Computed values

Rh5Co (space group P-3m1, No. 164), (0001) in-plane biaxial strain of +0.5%
functional: r2SCAN
remark: doubtful
orbital magnetic moment of the most magnetic element: 0.106 μ_B
E(ε) − E(0): 1.187 meV atom⁻¹
⟨σ_∥⟩ (tension positive): 2.764 GPa

Hf2MnCo3 (space group R-3m, No. 166), -1.5% biaxial strain parallel to (0001), zero out-of-plane strain
functional: r2SCAN
remark: doubtful
orbital magnetic moment of the most magnetic element: 0.005 μ_B
E(ε) − E(0): 8.284 meV atom⁻¹
⟨σ_∥⟩ (tension positive): -6.531 GPa

NiCo6Ge (space group P-6m2, No. 187)
functional: LDA
orbital magnetic moment of the most magnetic element: 0.066 μ_B
VRH Poisson's ratio: 0.331
polycrystalline longitudinal elastic wave velocity v_l: 6.238 km/s
transverse acoustic velocity v_T in polycrystalline form: 3.134 km/s
θ_D from elastic constants: 480.8 K

MnPtNi2 (space group P4/mmm, No. 123)
functional: LDA
orbital magnetic moment of the most magnetic element: 0.108 μ_B
VRH Poisson's ratio: 0.300
polycrystalline longitudinal elastic wave velocity v_l: 5.485 km/s
transverse acoustic velocity v_T in polycrystalline form: 2.931 km/s
θ_D from elastic constants: 429.7 K

D03 triiron aluminide, under uniaxial strain of -3.6% in the [111] direction
functional: r2SCAN
remark: doubtful
orbital magnetic moment of the most magnetic element: 0.055 μ_B
E(ε) − E(0): 10.11 meV atom⁻¹
longitudinal stress in uniaxial tension (+) or compression (−): -9.593 GPa

NbCoSe2 (space group P-4m2), +3.6% biaxial strain in the (001) plane, other dimensions held
functional: LDA
orbital magnetic moment of the most magnetic element: 0.017 μ_B
E(ε) − E(0): 25.24 meV atom⁻¹
⟨σ_∥⟩ (tension positive): 5.108 GPa

MnOsSe2 (space group P-4m2, No. 115)
functional: LDA
orbital magnetic moment of the most magnetic element: 0.099 μ_B

manganese hexafluorotitanate (space group Fm-3m, No. 225), (111) in-plane biaxial strain of -1%
functional: PBEsol
remark: doubtful: the differences between the cells may be largely numerical noise or rounding
orbital magnetic moment of the most magnetic element: -0.001 μ_B

Co3Ga (space group Pm-3m), +1% biaxial strain in the (001) plane
functional: WC
orbital magnetic moment of the most magnetic element: 0.098 μ_B

nickel (space group Fm-3m, No. 225), (110) in-plane biaxial strain of +1%
functional: LDA
orbital magnetic moment of the most magnetic element: 0.046 μ_B
E(ε) − E(0): 2.787 meV atom⁻¹
⟨σ_∥⟩ (tension positive): 4.652 GPa

Fe2Co (space group P-3m1), +2.4% biaxial strain in the (0001) plane, other dimensions held
functional: WC
orbital magnetic moment of the most magnetic element: 0.071 μ_B

D03 Fe3Ge
functional: BEEF-vdW
orbital magnetic moment of the most magnetic element: 0.033 μ_B

Mn3Ge (space group Pm-3m), +3% uniaxial strain along [001]
functional: PBEsol
orbital magnetic moment of the most magnetic element: 0.012 μ_B
E(ε) − E(0): 2.555 meV atom⁻¹
longitudinal stress in uniaxial tension (+) or compression (−): 2.824 GPa

TaRuCoGa (space group F-43m, No. 216), +2% biaxial strain parallel to (111), zero out-of-plane strain
functional: PBEsol
orbital magnetic moment of the most magnetic element: 0.041 μ_B
E(ε) − E(0): 17.30 meV atom⁻¹
⟨σ_∥⟩ (tension positive): 10.01 GPa

MnPb2 (space group I4/mcm, No. 140), with the lattice vectors of MnSn2
functional: r2SCAN
remark: doubtful
orbital magnetic moment of the most magnetic element: 0.055 μ_B

FeCo2Rh (space group I-4m2), on the lattice of FeIr2Rh
functional: PBEsol
orbital magnetic moment of the most magnetic element: 0.069 μ_B

bcc Fe (space group Im-3m), +3% biaxial strain in the (110) plane, other dimensions held
functional: LDA
orbital magnetic moment of the most magnetic element: 0.060 μ_B
E(ε) − E(0): 31.61 meV atom⁻¹
⟨σ_∥⟩ (tension positive): 14.97 GPa

V2FeCo (space group P4/mmm)
functional: PBEsol
orbital magnetic moment of the most magnetic element: 0.038 μ_B

MnRuRhGe (space group F-43m, No. 216), (001) in-plane biaxial strain of -2%
functional: LDA
orbital magnetic moment of the most magnetic element: 0.043 μ_B
E(ε) − E(0): 10.31 meV atom⁻¹
⟨σ_∥⟩ (tension positive): -5.873 GPa

TaRhCoPt (space group Pmmm, No. 47), under uniaxial strain of -1% in the [001] direction
functional: PBEsol
orbital magnetic moment of the most magnetic element: 0.000 μ_B
E(ε) − E(0): 1.314 meV atom⁻¹
longitudinal stress in uniaxial tension (+) or compression (−): -2.976 GPa

AlCo3 (space group Pm-3m), +1.5% biaxial strain in the (001) plane
functional: LDA
orbital magnetic moment of the most magnetic element: 0.092 μ_B

ScMnGe (space group P4/nmm, No. 129)
functional: LDA
orbital magnetic moment of the most magnetic element: 0.023 μ_B
VRH Poisson's ratio: 0.289
polycrystalline longitudinal elastic wave velocity v_l: 5.735 km/s
transverse acoustic velocity v_T in polycrystalline form: 3.123 km/s
θ_D from elastic constants: 416.2 K

Ni3Pt4Cu (space group P4/mmm, No. 123)
functional: r2SCAN
remark: doubtful
orbital magnetic moment of the most magnetic element: 0.045 μ_B

YMnFeGe2 (space group I-4m2, No. 119), (001) in-plane biaxial strain of -0.75%
functional: r2SCAN
remark: doubtful
orbital magnetic moment of the most magnetic element: 0.013 μ_B
E(ε) − E(0): 1.178 meV atom⁻¹
⟨σ_∥⟩ (tension positive): -1.453 GPa